1. amorphous HfO2 with 6.7 F per nm², reaction Ru(tmm)(CO)3 → Ru(tmm)(CO)2* + CO (Ru(tmm)(CO)3 = tricarbonyl(trimethylenemethane)ruthenium) at a full inhibitor layer of butanethiol (bound by BuSH + F* → C4H9S* + HF; 4.2 per nm²), less one molecule per cell,, 1.19 nm² cell, gas at 10 Pa: transition-state theory on HSE06-D3(BJ)//r2SCAN+rVV10 (remark: not checked against measurements; one patch of a glass that a learned potential made; the slab has a lower form; with estimated vibrations) Arrhenius activation energy of the reaction from the adsorbed state at 250 °C 1.87 eV, lg(k/s⁻¹) for the reaction starting from the adsorbed state, 250 °C -5.3, lg(k_rev/s⁻¹), T = 250 °C 10.8, log10 of the reaction probability per surface collision at 250 °C -16.6
2. W(110) (clean surface), reaction HfCl4 → HfCl3* + Cl* at a full inhibitor layer of (dimethylamino)dimethyl(3,3,3-trifluoropropyl)silane (bound by SiMe2(C2H4CF3)(NMe2) → SiC6H13NF3* + CH3*; 1.3 per nm²), 10 Pa gas pressure, 1.48 nm² cell: transition-state theory on rev-vdW-DF2//r2SCAN+rVV10 (remark: not checked against measurements; the inhibitors move aside, over an unknown barrier; with estimated vibrations) Arrhenius activation energy of the reaction from the adsorbed state at 250 °C 0.15 eV, lg(k/s⁻¹) for the reaction starting from the adsorbed state, 250 °C 11.7, lg(k_rev/s⁻¹), T = 250 °C 11.4, base-10 logarithm of the per-site forward rate in s⁻¹ at 250 °C, assuming no reverse reaction 4.1